1. orthorhombic PtPdSi₂ (Pmn2₁, no. 31): PET-OMat-S (machine-learned potential) volume 15.2 Å³/atom
2. trigonal Ti₆CN₅ (P3̄m1, no. 164): WC formation energy -2.02 eV/atom
3. antifluorite Li2Se (Fm-3m), +1.5% biaxial strain in the (110) plane, other dimensions held: DFT-HSE06 calculated band gap 4.12 eV
4. monoclinic ordered Sn₀.₂₅Ge₀.₇₅Se₀.₂₅S₀.₂₅Te₀.₅ (Pm, no. 6): HSE06@PBE calculated band gap 1.03 eV